Computed values

Formula	System	Functional	Remark	Result
substrate-free film of 6 cation layers cut parallel to (001) from crystalline TiO2 of the α-PbO2 structure type (Pbcn)	planes indexed in a 4.5 × 5.5 × 4.9 Å lattice, (2×1) surface mesh, loading of 5 H2O/50 Å² on each face	PBEsol on r2SCAN+rVV10 geometries	the same calculation in r2SCAN+rVV10 missed its lab check	surface energy σ (mean of both faces, relative to the crystal and free H2O at 0 K) -0.58 J m⁻²; ΔE per adsorbed H2O with respect to the clean film (negative when adsorption is favored) -1.103 eV
a free-standing (011) film of 8 cation layers cut from non-polar orthorhombic (Pbcn) ZrO2	indexed on a 5.0 × 5.6 × 5.2 Å cell, bare	PBEsol on r2SCAN+rVV10 geometries	not checked against measurements; the Pbcn crystal isn't quite a minimum; it may have no barrier to the lower form; only metastable	surface energy σ (mean of both faces) 1.52 J m⁻²
antipolar Pbca Hf0.5Zr0.5O2 (100) slab in vacuum (5 cation layers)	indices in the a, b, c = 10.0, 5.2, 5.1 Å setting, Hf/Zr alternating plane by plane, adsorbate-free	PBEsol on r2SCAN+rVV10 geometries	not checked against measurements; it may have no barrier to the lower form; only metastable	surface energy σ (mean of both faces) 1.93 J m⁻²; energy measured from that of the bulk P21/c monoclinic structure 678.1 meV per cation; magnitude of the vacuum-level offset between the two faces 0.30 eV
self-supporting (010)-cut sheet of orthorhombic HfO2 (polar space group Pmn2_1, No. 31) made up of 6 layers of cations	Miller indices referred to a 3.4 × 5.1 × 3.8 Å cell, 2 H2O adsorbed per 26 Å² surface cell on each side	LDA on r2SCAN+rVV10 geometries	the same calculation in r2SCAN+rVV10 missed its lab check	surface energy σ (mean of both faces, relative to the crystal and free H2O at 0 K) -0.39 J m⁻²; ΔE per adsorbed H2O with respect to the clean film (negative when adsorption is favored) -1.341 eV